{"compound": "HfTaNiSi2", "space_group": "C2/m", "system": "(010) surface, 5.7 Å film", "method": "LDA", "work function [eV]": 4.37}
{"compound": "IrGeSe", "system": "(001) slab, about 14 Å thick (on the ordered crystal's own axes), with Te for the outermost Se", "method": "LDA", "remark": "doubtful: the average over energy may be far from the value at the Fermi level itself, and can even change the other way", "density of states N(E) averaged over approximately EF ± 0.2 eV [states/eV per atom]": 0.255}